First-principles data

Task: estimate the r2SCAN+rVV10 result for the band of the antisymmetric N-C stretch of CH2 bonded to C and N (mixed with the rock of CH3 bonded to C; rock of CH2 bonded to C and N; one mode per cell) at the reacting site after the step O-SiMe3* + SiH2(NEt2)2 → O-SiH2(NEt2)* + SiMe3(NEt2) (earlier: SiMe3(NMe2) binds at O-H and loses NMe2 as HNMe2) on Q³ α-cristobalite SiO2(101) surface (4.9 SiOH nm⁻²) (1.6 nm² surface cell) (remark: the product may have lower forms).
Answer: average interatomic distance in the bonds that stretch 1.479 angstrom, Cartesian IFC between the bonded atoms in the bond direction 16.7 eV/Å² and contribution of the assigned motion to the band 38 %